Relaxed structures from a DFT study of Ir on Zn's site in MgZnSe2 (P-4m2)

They can include metastable forms and reference structures, such as a clean host or a free molecule. Learned potentials proposed many of the starting structures, and made any amorphous part.

A periodic cell (IrMg24Se48Zn23, charge -1, atomic moments summing to 1.5 μB), relaxed in r2SCAN+rVV10:
96
Lattice="0 8.1612 11.6317 8.1612 -12.2419 0 8.1612 12.2419 0" pbc="T T T"
Mg 8.144 -8.187 0.049
Mg 12.235 -4.085 0.003
Mg 16.304 0.023 0.046
Mg 4.056 0.03 0.056
Mg 4.074 4.06 0.053
Se 7.893 -10.205 1.537
Se 8.141 -6.108 1.528
Se 4.073 -2.051 1.531
Se 8.157 -2.032 1.515
Se 12.233 -2.033 1.517
Se 4.32 2.045 1.541
Se 8.215 2.046 1.505
Se 12.166 2.045 1.505
Se 4.069 6.134 1.534
Se 8.148 6.12 1.524
Se 12.215 6.12 1.524
Se 8.15 10.19 1.53
Ir 2.024 2.041 2.399
Zn 10.18 -6.168 2.943
Zn 6.099 -6.125 2.906
Zn 6.116 -2.031 2.906
Zn 10.196 -2.039 2.905
Zn 10.191 2.038 2.923
Zn 6.106 6.115 2.911
Zn 10.18 6.123 2.922
Zn 6.115 10.209 2.907
Zn 10.194 10.257 2.945
Zn 6.253 2.043 2.956
Zn 14.129 2.043 2.96
Se 2.033 0.118 4.147
Se 2.021 3.968 4.139
Se 6.106 -4.078 4.292
Se 10.186 -4.077 4.286
Se 6.148 -0.012 4.316
Se 10.197 -0.005 4.306
Se 14.244 -0.015 4.317
Se 6.132 4.098 4.319
Se 10.181 4.08 4.306
Se 14.233 4.096 4.317
Se 6.104 8.164 4.293
Se 10.182 8.168 4.294
Mg 4.016 0.027 5.725
Mg 0.042 4.063 5.724
Mg 3.999 4.062 5.719
Mg 8.211 12.267 5.729
Mg 8.15 -4.09 5.819
Mg 8.166 -0.02 5.847
Mg 12.226 -0.023 5.848
Mg 8.15 4.095 5.845
Mg 12.211 4.089 5.842
Mg 4.058 8.156 5.815
Mg 8.145 8.178 5.819
Mg 12.222 8.177 5.818
Se 8.159 -6.15 7.316
Se 4.065 2.049 7.3
Se 8.162 2.039 7.35
Se 4.048 6.093 7.307
Se 12.222 6.133 7.349
Se 8.147 10.237 7.318
Se 12.229 10.237 7.315
Se 8.15 14.289 7.304
Se 8.158 -2.059 7.363
Se 12.221 2.035 7.352
Se 8.15 6.138 7.352
Se 4.061 10.182 7.366
Zn 6.098 -2.034 8.726
Zn 6.091 2.04 8.694
Zn 2.028 6.129 8.716
Zn 6.08 6.128 8.7
Zn 10.188 6.13 8.733
Zn 14.284 6.118 8.707
Zn 6.12 10.205 8.73
Zn 10.188 10.218 8.696
Zn 6.127 14.279 8.701
Zn 10.189 14.292 8.684
Zn 10.19 -2.055 8.759
Zn 10.191 2.02 8.751
Se 6.115 0.016 10.093
Se 10.192 -0.013 10.139
Se 2.024 4.078 10.094
Se 6.099 4.084 10.086
Se 10.188 4.082 10.11
Se 14.271 4.077 10.094
Se 2.024 8.148 10.132
Se 6.087 8.152 10.095
Se 10.184 8.179 10.095
Se 14.275 8.151 10.091
Se 6.102 12.255 10.097
Se 10.188 12.259 10.083
Mg 4.062 4.086 11.627
Mg 8.134 4.079 11.627
Mg 8.133 8.166 11.615
Mg 12.231 8.165 11.617
Mg 8.149 12.25 11.616
Mg 12.23 12.249 11.615
Mg 8.148 16.327 11.63

A periodic cell (IrMg24Se48Zn23, charge -2, atomic moments summing to 0.8 μB), relaxed in r2SCAN+rVV10:
96
Lattice="0 8.1612 11.6317 8.1612 -12.2419 0 8.1612 12.2419 0" pbc="T T T"
Mg 0.02 0.005 0.039
Mg 4.034 0.028 0.049
Mg 8.592 -8.259 0.248
Mg 3.651 3.997 0.238
Se 7.833 -10.257 1.51
Se 8.163 -6.051 1.51
Se 4.069 -2.056 1.526
Se 8.168 -2.016 1.502
Se 12.249 -2.015 1.507
Se 4.429 2.011 1.504
Se 8.217 2.049 1.514
Se 12.2 2.051 1.525
Se 8.159 6.121 1.509
Se 12.239 6.124 1.505
Se 4.07 6.194 1.516
Se 8.184 10.177 1.534
Ir 2.048 2.435 1.888
Zn 6.129 -6.098 2.874
Zn 10.193 -6.118 2.934
Zn 6.12 -2.002 2.882
Zn 10.208 -2.016 2.889
Zn 10.204 2.046 2.911
Zn 6.104 6.14 2.877
Zn 10.2 6.129 2.892
Zn 6.137 10.231 2.895
Zn 6.271 2.046 3.015
Zn 14.154 2.042 3.022
Zn 10.214 10.259 2.995
Se 2.039 3.962 4.026
Se 2.05 0.094 4.175
Se 6.11 -4.054 4.271
Se 10.2 -4.035 4.289
Se 6.152 -0.026 4.344
Se 10.207 0.008 4.3
Se 6.129 4.133 4.308
Se 10.195 4.098 4.29
Se 14.268 4.133 4.303
Se 10.199 8.15 4.304
Se 6.128 8.183 4.281
Se 6.105 12.211 4.352
Mg 3.999 -0.002 5.747
Mg 0.095 4.042 5.68
Mg 3.977 4.033 5.684
Mg 8.263 12.237 5.748
Mg 8.149 -4.082 5.794
Mg 8.153 4.145 5.818
Mg 12.239 4.141 5.808
Mg 4.083 8.153 5.799
Mg 8.157 8.216 5.825
Mg 12.245 8.214 5.818
Mg 8.183 -0.006 5.852
Mg 12.231 -0.014 5.853
Se 8.177 -6.159 7.275
Se 8.148 -2.062 7.337
Se 4.086 2.038 7.31
Se 8.132 2.09 7.295
Se 12.278 2.088 7.288
Se 4.055 6.076 7.276
Se 8.159 6.173 7.345
Se 12.236 6.17 7.339
Se 4.093 10.173 7.339
Se 8.167 14.284 7.302
Se 8.14 10.242 7.369
Se 12.268 10.241 7.363
Zn 10.208 2.132 8.617
Zn 10.201 -2.032 8.699
Zn 6.112 1.982 8.742
Zn 2.035 6.139 8.693
Zn 6.081 6.138 8.689
Zn 14.308 6.134 8.687
Zn 10.201 6.191 8.725
Zn 10.206 10.248 8.704
Zn 6.14 14.224 8.732
Zn 10.205 14.278 8.684
Zn 6.143 -1.965 8.795
Zn 6.099 10.274 8.796
Se 10.199 0.09 9.903
Se 2.037 4.089 10.081
Se 6.108 4.09 10.068
Se 10.204 4.133 10.072
Se 14.294 4.087 10.065
Se 2.033 8.167 10.09
Se 6.081 8.155 10.092
Se 10.199 8.21 10.117
Se 14.304 8.156 10.087
Se 10.201 12.265 10.125
Se 6.287 0.029 10.201
Se 5.955 12.275 10.193
Mg 4.077 4.09 11.613
Mg 8.15 4.105 11.591
Mg 12.255 4.107 11.594
Mg 8.126 8.183 11.61
Mg 12.267 8.187 11.618
Mg 8.083 12.244 11.595
Mg 12.316 12.242 11.599
Mg 8.158 16.327 11.616

A periodic cell (IrMg24Se48Zn23, atomic moments summing to 2.3 μB), relaxed in r2SCAN+rVV10 with forces of up to 0.11 eV/Å left:
96
Lattice="0 8.1612 11.6317 8.1612 -12.2419 0 8.1612 12.2419 0" pbc="T T T"
Mg 8.162 -8.154 0.002
Mg 0.002 -0.002 0.002
Mg 4.074 -0.001 0.005
Mg 4.077 4.085 0.007
Se 8.133 -10.2 1.528
Se 8.159 -6.115 1.524
Se 4.08 -2.042 1.525
Se 8.161 -2.035 1.524
Se 12.243 -2.036 1.524
Se 4.104 2.04 1.535
Se 8.166 2.043 1.523
Se 12.235 2.043 1.522
Se 4.079 6.125 1.526
Se 8.159 6.121 1.524
Se 12.24 6.121 1.523
Se 8.162 10.201 1.524
Zn 6.119 -6.12 2.904
Zn 10.198 -6.098 2.898
Zn 6.121 -2.041 2.905
Zn 10.202 -2.031 2.904
Ir 2.035 2.042 2.911
Zn 6.139 2.041 2.918
Zn 10.201 2.04 2.905
Zn 14.263 2.042 2.913
Zn 6.12 6.123 2.906
Zn 10.2 6.113 2.903
Zn 6.122 10.203 2.904
Zn 10.203 10.181 2.898
Se 6.121 -4.08 4.287
Se 10.199 -4.066 4.289
Se 2.039 -0.028 4.284
Se 6.123 -0.002 4.289
Se 10.201 0.005 4.29
Se 14.279 0 4.287
Se 2.035 4.111 4.285
Se 6.12 4.084 4.288
Se 10.199 4.077 4.289
Se 14.277 4.084 4.286
Se 10.201 8.149 4.288
Se 6.119 8.163 4.287
Mg 8.159 -4.079 5.816
Mg 4.084 0.003 5.809
Mg 8.162 -0.001 5.818
Mg 12.24 -0.001 5.817
Mg 4.08 4.081 5.809
Mg 8.159 4.084 5.816
Mg 12.238 4.083 5.815
Mg 16.313 4.081 5.81
Mg 4.079 8.163 5.814
Mg 8.158 8.164 5.813
Mg 12.241 8.164 5.814
Mg 8.154 12.245 5.81
Se 8.161 -6.121 7.341
Se 8.163 -2.04 7.346
Se 4.075 2.042 7.331
Se 8.162 2.042 7.342
Se 12.242 2.042 7.342
Se 4.079 6.122 7.339
Se 8.161 6.125 7.34
Se 12.242 6.124 7.34
Se 4.08 10.201 7.345
Se 8.156 10.204 7.34
Se 12.244 10.205 7.34
Se 8.163 14.284 7.332
Zn 6.121 -2.04 8.723
Zn 10.203 -2.042 8.728
Zn 6.116 2.039 8.716
Zn 10.202 2.037 8.725
Zn 2.04 6.123 8.721
Zn 6.119 6.122 8.719
Zn 10.201 6.122 8.721
Zn 14.283 6.122 8.721
Zn 6.119 10.201 8.727
Zn 10.2 10.204 8.716
Zn 6.125 14.282 8.719
Zn 10.201 14.283 8.716
Se 6.122 0.002 10.103
Se 10.202 -0.003 10.111
Se 2.038 4.08 10.101
Se 6.119 4.08 10.098
Se 10.2 4.081 10.105
Se 14.281 4.08 10.101
Se 2.04 8.162 10.108
Se 6.115 8.159 10.105
Se 10.2 8.164 10.101
Se 14.284 8.162 10.104
Se 6.117 12.245 10.105
Se 10.2 12.244 10.099
Mg 4.079 4.08 11.627
Mg 8.156 4.087 11.628
Mg 12.242 4.084 11.63
Mg 8.158 8.165 11.628
Mg 12.24 8.165 11.628
Mg 8.16 12.243 11.628
Mg 12.24 12.243 11.627
Mg 8.159 16.323 11.628

A periodic cell (IrMg24Se48Zn23, charge +2, atomic moments summing to 0.8 μB), relaxed in r2SCAN+rVV10:
96
Lattice="0 8.1612 11.6317 8.1612 -12.2419 0 8.1612 12.2419 0" pbc="T T T"
Se 8.122 -6.116 1.505
Se 4.106 -2.039 1.512
Se 8.166 -2.045 1.507
Se 12.232 -2.043 1.508
Se 8.184 2.04 1.501
Se 12.212 2.042 1.504
Se 4.099 6.125 1.51
Se 8.163 6.134 1.519
Se 12.226 6.133 1.518
Se 8.13 10.211 1.508
Se 8.087 -10.196 1.651
Se 4.132 2.04 1.654
Zn 10.188 -6.022 2.769
Ir 2.024 2.044 2.803
Zn 10.198 10.112 2.772
Zn 6.081 -6.096 2.899
Zn 6.154 -2.063 2.896
Zn 10.199 -2.039 2.887
Zn 10.198 2.043 2.927
Zn 6.144 6.144 2.898
Zn 10.195 6.127 2.899
Zn 6.085 10.183 2.893
Zn 6.298 2.039 3.011
Zn 14.094 2.047 3.021
Se 2.031 0.083 4.166
Se 2.027 4.004 4.167
Se 6.117 -4.078 4.287
Se 10.195 -4.108 4.272
Se 6.148 -0.022 4.288
Se 10.2 -0.012 4.282
Se 14.25 -0.021 4.289
Se 6.14 4.102 4.289
Se 10.193 4.096 4.291
Se 14.246 4.106 4.296
Se 6.113 8.165 4.281
Se 10.192 8.201 4.279
Mg 8.153 -4.085 5.807
Mg 4.131 0.037 5.802
Mg 8.187 -0.009 5.837
Mg 12.21 -0.009 5.838
Mg 4.126 4.056 5.813
Mg 8.176 4.088 5.846
Mg 12.206 4.086 5.85
Mg 16.256 4.053 5.825
Mg 4.077 8.16 5.803
Mg 8.145 8.169 5.808
Mg 12.239 8.169 5.806
Mg 8.098 12.273 5.815
Se 8.18 -6.134 7.317
Se 8.164 -2.055 7.341
Se 4.067 2.042 7.335
Se 8.164 2.031 7.348
Se 4.049 6.11 7.311
Se 8.155 6.141 7.339
Se 12.236 6.141 7.339
Se 4.071 10.187 7.343
Se 8.167 10.225 7.308
Se 12.221 10.233 7.298
Se 8.16 14.28 7.344
Se 12.234 2.029 7.353
Zn 6.109 -2.03 8.688
Zn 10.198 -2.049 8.719
Zn 6.129 2.041 8.716
Zn 10.199 2.039 8.736
Zn 2.036 6.114 8.725
Zn 6.102 6.123 8.695
Zn 10.196 6.132 8.718
Zn 14.285 6.122 8.698
Zn 6.12 10.209 8.7
Zn 10.197 10.215 8.706
Zn 6.103 14.28 8.732
Zn 10.197 14.285 8.73
Se 6.107 -0.013 10.101
Se 10.202 -0.024 10.124
Se 2.034 4.084 10.097
Se 6.103 4.087 10.077
Se 10.195 4.084 10.096
Se 14.284 4.088 10.085
Se 2.037 8.166 10.119
Se 6.107 8.173 10.092
Se 10.196 8.181 10.084
Se 14.279 8.18 10.086
Se 6.123 12.228 10.111
Se 10.198 12.245 10.09
Mg 8.15 0.04 11.598
Mg 4.078 4.07 11.603
Mg 8.145 4.099 11.591
Mg 12.241 4.097 11.597
Mg 4.08 8.129 11.608
Mg 16.309 8.134 11.598
Mg 8.162 8.152 11.609
Mg 12.227 8.156 11.611
Mg 4.084 12.276 11.611
Mg 8.171 12.257 11.626
Mg 12.224 12.257 11.625
Mg 8.15 16.315 11.606

A periodic cell (IrMg12Se24Zn11, charge +1, atomic moments summing to 1.5 μB), relaxed in r2SCAN+rVV10 with forces of up to 0.17 eV/Å left:
48
Lattice="-4.0806 -8.1612 -5.8158 4.0806 -8.1612 5.8158 -8.1612 4.0806 5.8158" pbc="T T T"
Zn -6.117 -6.174 -2.893
Se -6.055 -4.116 -1.551
Se -1.988 -12.246 -1.539
Se -6.112 -8.203 -1.534
Se -2.08 -8.113 -1.511
Se -1.929 -4.164 -1.503
Mg -8.128 -8.171 0.016
Mg -4.139 -8.175 0.048
Mg -8.107 -4.095 -0.039
Mg -4.051 -4.148 0.007
Se 0.032 -14.391 1.499
Se 0.047 -10.253 1.496
Se -4.021 -10.239 1.506
Se -8.124 -6.109 1.521
Se -4.039 -2.088 1.502
Se 0.022 -2.073 1.531
Se -8.105 -2.007 1.506
Se 0.042 -6.16 1.554
Se -4.047 -6.149 1.551
Zn -6.068 -10.228 2.873
Zn -1.991 -10.236 2.884
Zn -2.005 -6.155 2.922
Zn -10.165 -6.135 2.862
Zn -6.094 -6.139 2.912
Ir -10.17 -2.061 2.88
Zn -6.037 -2.052 2.932
Zn -2.023 -2.086 2.915
Se -6.051 -12.265 4.252
Se -6.074 -8.195 4.261
Se -1.975 -8.211 4.269
Se 2.083 -8.227 4.265
Se -6.099 -4.098 4.285
Se -2.007 -4.115 4.287
Se -6.06 -0.008 4.275
Mg -4.025 -8.132 5.747
Mg -8.095 3.971 5.736
Mg -8.094 -8.202 5.782
Mg 0.05 -8.206 5.804
Mg -8.111 -4.086 5.828
Mg -4.048 -4.092 5.807
Mg 0.041 -4.107 5.793
Mg -8.029 -0.053 5.867
Se 0.061 -6.154 7.309
Se -4.018 -6.144 7.323
Se -4.038 -2.059 7.338
Zn -6.059 -6.158 8.659
Zn -1.972 -6.142 8.697
Zn -6.063 -2.074 8.718

A periodic cell (IrMg12Se24Zn11, charge -1, atomic moments summing to 1.6 μB), relaxed in r2SCAN+rVV10 with forces of up to 0.17 eV/Å left:
48
Lattice="-4.0806 -8.1612 -5.8158 4.0806 -8.1612 5.8158 -8.1612 4.0806 5.8158" pbc="T T T"
Mg -4.08 -8.132 -5.762
Zn -6.069 -6.125 -2.971
Zn -2.031 -10.14 -2.86
Se -2.046 -8.081 -1.575
Se -6.153 -4.094 -1.565
Se -2.036 -12.214 -1.493
Se -6.142 -8.149 -1.524
Se -2.18 -3.859 -1.333
Mg -4.057 -8.131 -0.05
Mg -8.181 -4.174 -0.052
Mg -4.084 -12.244 0.017
Mg -0.06 -8.138 -0.027
Mg -0.067 -4.073 0.012
Mg -0.003 -12.272 0.066
Mg -4.221 -4.052 0.087
Se -4.096 -10.177 1.51
Se -0.026 -10.168 1.52
Se -8.168 -6.175 1.526
Se -4.103 -6.132 1.548
Se -0.018 -6.114 1.546
Se -8.123 -2.174 1.454
Se 0.081 -14.286 1.579
Se -4.105 -2.007 1.585
Se 0.008 -2.037 1.555
Zn -6.127 -10.206 2.908
Zn -2.057 -10.193 2.904
Zn 1.988 -10.148 2.943
Zn -6.141 -6.147 2.932
Zn -2.058 -6.119 2.925
Zn 2.024 -6.075 2.933
Zn -6.179 -2.07 2.902
Zn -2.033 -2.031 2.917
Ir -10.046 -1.745 3.019
Se -6.162 -12.268 4.268
Se -6.144 -8.185 4.31
Se -2.067 -8.162 4.308
Se 2.037 -8.1 4.321
Se -6.138 -4.105 4.312
Se -2.051 -4.08 4.31
Se -6.181 -0.023 4.301
Mg -0.018 -8.167 5.825
Mg -4.101 -4.119 5.832
Mg -4.114 -0.036 5.799
Mg -4.11 -8.241 5.861
Se -4.102 -2.062 7.347
Se -4.134 -6.16 7.352
Se -0.026 -6.127 7.351
Zn -2.086 -6.154 8.716

A periodic cell (IrMg12Se24Zn11, charge -2, atomic moments summing to 0.8 μB), relaxed in r2SCAN+rVV10 with forces of up to 0.12 eV/Å left:
48
Lattice="-4.0806 -8.1612 -5.8158 4.0806 -8.1612 5.8158 -8.1612 4.0806 5.8158" pbc="T T T"
Zn -5.961 -6.131 -2.993
Zn -2.015 -10.149 -2.853
Se -6.066 -4.107 -1.566
Se -2.002 -4.146 -1.579
Se -1.955 -12.246 -1.505
Se -6.127 -8.149 -1.543
Se -2.101 -8.226 -1.371
Mg -8.154 -4.024 -0.083
Mg -4.022 -12.254 -0.018
Mg -4.15 -8.158 0.045
Mg -12.199 -4.032 0.036
Mg -4.001 -3.991 -0.028
Se -8.008 -1.865 1.11
Se -4.053 -10.224 1.539
Se 0.064 -10.201 1.513
Se -8.177 -6.052 1.481
Se -4.051 -6.075 1.501
Se 0.083 -6.08 1.493
Se -4.087 -2.044 1.547
Se 0.06 -2.022 1.53
Se 0.218 -14.311 1.601
Zn -6.127 -6.061 2.831
Zn -1.968 -6.075 2.838
Zn -2.05 -2.011 2.794
Zn -6.097 -10.218 2.902
Zn -1.968 -10.224 2.892
Ir -9.651 -2.246 2.973
Zn -7.264 -2.104 3.482
Se -6.131 -12.278 4.228
Se -6.143 -8.116 4.184
Se -1.926 -8.115 4.19
Se 2.094 -8.162 4.283
Se -6.063 -4.119 4.306
Se -1.97 -4.053 4.261
Se -6.122 -0.004 4.255
Mg -4.039 -7.976 5.595
Mg 0.054 -8.23 5.842
Mg -8.145 -4.068 5.78
Mg -4.018 -4.018 5.777
Mg -8.168 0.055 5.764
Mg -4.103 0.052 5.772
Mg -8.072 -8.23 5.883
Se -4.051 -6.069 7.28
Se 0.065 -6.13 7.317
Se -4.053 -1.99 7.311
Zn -2.016 -6.167 8.656
Zn -6.079 -2.037 8.739
Zn -6.065 -6.182 8.757

A periodic cell (IrMg12Se24Zn11, charge +3), relaxed in HSE06:
48
Lattice="-4.0806 -8.1612 -5.8158 4.0806 -8.1612 5.8158 -8.1612 4.0806 5.8158" pbc="T T T"
Ir -2.054 -6.121 -2.891
Zn -6.266 -6.109 -2.736
Se -2.071 -8.094 -1.637
Se -2.047 -4.147 -1.629
Se -2.038 -12.239 -1.492
Se -6.137 -8.194 -1.531
Se -6.127 -4.031 -1.49
Mg -8.194 -4.155 -0.029
Mg -4.198 -8.142 0.065
Mg -4.168 -4.13 0.079
Se -4.057 -10.193 1.502
Se -0.036 -10.188 1.529
Se -8.139 -6.124 1.529
Se -4.114 -2.057 1.512
Se -0.062 -2.06 1.51
Se 0.07 -14.274 1.635
Se -4.059 -6.139 1.556
Se -0.016 -6.131 1.575
Se -8.253 -2.03 1.654
Zn -10.215 -6.301 2.746
Zn -6.114 -10.195 2.855
Zn -2.078 -10.158 2.925
Zn -6.1 -6.147 2.919
Zn -2.09 -2.09 2.931
Zn -2.046 -6.136 2.974
Zn -5.973 -2.053 3.085
Se -6.098 -12.214 4.27
Se -6.112 -8.188 4.279
Se -2.045 -8.18 4.347
Se 2.043 -8.165 4.34
Se -6.132 -4.12 4.313
Se -2.054 -4.092 4.31
Se -6.113 0.03 4.297
Mg -0.01 -8.158 5.845
Mg -8.12 -8.061 5.757
Mg -4.11 -8.057 5.774
Mg -4.073 -4.07 5.829
Mg -0.023 -4.062 5.812
Mg -4.078 -0.021 5.838
Mg -8.107 3.989 5.756
Mg -8.098 -4.041 5.873
Mg -8.073 -0.057 5.872
Se 0.055 -6.102 7.328
Se -4.092 -2.045 7.347
Se -4.035 -6.112 7.36
Zn -6.108 -5.942 8.576
Zn -1.98 -6.095 8.722
Zn -6.103 -2.045 8.727

A periodic cell (IrMg12Se24Zn11, charge +2, net moment 1 μB), relaxed in HSE06 with forces of up to 0.24 eV/Å left:
48
Lattice="-4.0806 -8.1612 -5.8158 4.0806 -8.1612 5.8158 -8.1612 4.0806 5.8158" pbc="T T T"
Zn -6.296 -6.102 -2.777
Se -2.048 -8.047 -1.686
Se -2.06 -4.192 -1.678
Se -2.036 -12.222 -1.523
Se -6.139 -8.19 -1.542
Se -6.158 -4.025 -1.502
Mg -4.089 -12.219 -0.007
Mg -8.138 -8.185 0.033
Mg -4.134 -8.125 -0.017
Mg -8.177 -4.108 0.029
Mg -4.136 -4.139 -0.001
Se -4.069 -10.167 1.482
Se -0.049 -10.162 1.479
Se -8.107 -6.13 1.534
Se -4.054 -6.136 1.523
Se -0.009 -6.126 1.52
Se -4.039 -2.07 1.468
Se -0.02 -2.072 1.462
Se -0.065 -14.26 1.652
Se -8.1 -2.034 1.687
Zn -10.195 -6.22 2.762
Ir -10.212 -2.038 2.777
Zn -6.099 -10.19 2.891
Zn -2.075 -10.158 2.899
Zn -6.07 -6.156 2.934
Zn -2.033 -6.127 2.932
Zn -2.03 -2.075 2.897
Zn -5.915 -2.059 3.026
Se -6.107 -12.203 4.323
Se -6.098 -8.189 4.328
Se -2.047 -8.166 4.319
Se 2.035 -8.17 4.303
Se -6.074 -4.115 4.31
Se -2.031 -4.084 4.286
Se -6.078 0.012 4.299
Mg -0.011 -8.15 5.825
Mg -8.148 -8.11 5.789
Mg -4.072 -8.116 5.829
Mg -4.036 -4.078 5.837
Mg -8.116 -4.029 5.783
Mg -8.116 -0.059 5.782
Mg -8.153 4.058 5.797
Se -0.018 -6.1 7.33
Se -4.057 -6.114 7.367
Se -4.071 -2.05 7.361
Zn -6.144 -6.017 8.594
Zn -6.117 -2.04 8.705
Zn -2.024 -6.089 8.76

A periodic cell (IrMg12Se24Zn11, charge +1, net moment 2 μB), relaxed in HSE06:
48
Lattice="-4.0806 -8.1612 -5.8158 4.0806 -8.1612 5.8158 -8.1612 4.0806 5.8158" pbc="T T T"
Mg -4.079 -8.153 -5.778
Ir -2.055 -6.117 -2.914
Zn -6.264 -6.103 -2.797
Se -2.058 -8.219 -1.696
Se -2.07 -4.021 -1.686
Se -2.028 -12.272 -1.499
Se -6.135 -8.195 -1.537
Se -6.178 -4.033 -1.484
Mg -4.088 -12.229 0
Mg 0.016 -12.222 0.029
Mg -8.14 -8.191 0.02
Mg -4.092 -8.16 -0.047
Mg -4.102 -4.109 -0.039
Mg -8.187 -4.078 0.079
Se -4.086 -10.179 1.5
Se -0.052 -10.149 1.486
Se -8.11 -6.152 1.527
Se -4.055 -6.139 1.484
Se -0.015 -6.133 1.479
Se -4.049 -2.064 1.475
Se -0.012 -2.088 1.463
Se -0.069 -14.263 1.668
Se -8.113 -2.028 1.685
Zn -10.194 -6.271 2.797
Zn -6.111 -10.193 2.919
Zn -2.074 -10.169 2.911
Zn -6.069 -6.156 2.917
Zn -2.034 -6.135 2.902
Zn -2.024 -2.07 2.885
Zn -5.97 -2.053 2.991
Se -6.118 -12.208 4.349
Se -6.103 -8.175 4.339
Se -2.067 -8.158 4.323
Se 2.035 -8.124 4.327
Se -6.076 -4.113 4.3
Se -2.024 -4.092 4.274
Se -6.088 0.009 4.306
Mg -8.162 -4.058 5.734
Mg -8.171 -0.04 5.741
Mg -0.022 -8.145 5.828
Mg -4.037 -4.073 5.819
Mg -4.084 -8.139 5.876
Se -0.033 -6.101 7.345
Se -4.062 -6.088 7.36
Se -4.072 -2.053 7.357
Zn -6.148 -5.965 8.624
Zn -6.132 -2.042 8.698
Zn -2.042 -6.087 8.773

A periodic cell (IrMg12Se24Zn11, net moment 3 μB), relaxed in HSE06 with forces of up to 0.16 eV/Å left:
48
Lattice="-4.0806 -8.1612 -5.8158 4.0806 -8.1612 5.8158 -8.1612 4.0806 5.8158" pbc="T T T"
Mg -4.081 -8.161 -5.811
Zn -6.137 -6.12 -2.909
Ir -2.043 -6.119 -2.905
Se -2.036 -12.244 -1.521
Se -6.122 -8.163 -1.525
Se -2.041 -8.176 -1.528
Se -6.13 -4.081 -1.522
Se -2.045 -4.062 -1.527
Mg -4.079 -12.24 -0.001
Mg -8.158 -8.163 0.001
Mg -4.084 -8.157 -0.006
Mg -8.167 -4.081 0.009
Mg -4.089 -4.085 -0.006
Se -0.016 -14.278 1.524
Se -4.087 -10.198 1.519
Se -0.005 -10.195 1.516
Se -8.154 -6.123 1.522
Se -4.077 -6.122 1.515
Se 0.001 -6.12 1.512
Se -8.145 -2.039 1.531
Se -4.072 -2.044 1.517
Se 0.007 -2.043 1.514
Zn -6.121 -10.203 2.914
Zn -2.046 -10.199 2.907
Zn 2.031 -10.185 2.902
Zn -10.197 -6.133 2.899
Zn -6.113 -6.122 2.91
Zn -2.036 -6.122 2.903
Zn 2.04 -6.12 2.907
Zn -6.103 -2.038 2.914
Zn -2.03 -2.042 2.901
Se -6.124 -12.24 4.304
Se -6.119 -8.161 4.299
Se -2.048 -8.159 4.296
Se 2.039 -8.155 4.298
Se -6.116 -4.08 4.296
Se -2.038 -4.08 4.291
Se -6.121 0.001 4.3
Mg -8.156 -8.155 5.818
Mg -4.086 -8.157 5.826
Mg -0.005 -8.162 5.817
Mg -8.159 -4.075 5.807
Mg -4.075 -4.08 5.816
Mg -8.164 -0.004 5.809
Se -4.087 -6.116 7.341
Se -0.016 -6.119 7.336
Se -4.08 -2.04 7.338
Zn -2.049 -6.118 8.731

A periodic cell (IrMg12Se24Zn11, charge -1, net moment 2 μB), relaxed in HSE06 with forces of up to 0.16 eV/Å left:
48
Lattice="-4.0806 -8.1612 -5.8158 4.0806 -8.1612 5.8158 -8.1612 4.0806 5.8158" pbc="T T T"
Mg -4.108 -8.127 -5.753
Zn -2.026 -10.159 -2.863
Zn -6.279 -6.111 -2.841
Se -2.036 -8.043 -1.666
Se -2.061 -4.197 -1.663
Se -2.024 -12.238 -1.519
Se -6.134 -8.183 -1.493
Se -6.183 -4.062 -1.484
Mg -4.007 -8.139 -0.081
Mg -4.04 -4.106 -0.087
Mg -0.079 -4.101 -0.086
Mg -4.057 -12.241 0.011
Mg 0.002 -12.269 0.06
Mg -8.146 -8.158 0.06
Mg -8.193 -4.025 0.108
Se -4.095 -10.172 1.502
Se -0.032 -10.167 1.497
Se -4.065 -6.122 1.498
Se 0.007 -6.122 1.483
Se -3.978 -2.073 1.491
Se 0.05 -2.075 1.487
Se -0.25 -14.277 1.554
Se -8.129 -6.117 1.561
Se -7.926 -2.02 1.592
Ir -10.217 -2.034 2.432
Zn -6.106 -10.196 2.943
Zn -2.058 -10.201 2.908
Zn -6.077 -6.123 2.927
Zn -2.019 -6.125 2.887
Zn 2.021 -6.127 2.92
Zn -1.96 -2.04 2.892
Zn 1.977 -10.242 2.953
Zn -5.945 -2.045 2.966
Se -6.109 -8.162 4.34
Se 2.025 -8.168 4.304
Se -2.062 -8.149 4.299
Se -6.072 -4.096 4.338
Se -2.016 -4.085 4.296
Se -6.093 0.003 4.35
Se -6.136 -12.224 4.354
Mg -8.219 -4.066 5.73
Mg -0.016 -8.164 5.827
Mg -4.079 -8.189 5.893
Mg -4.038 -4.097 5.853
Se -4.126 -6.118 7.377
Se -0.116 -6.118 7.352
Se -4.072 -2.052 7.373
Zn -2.113 -6.115 8.784
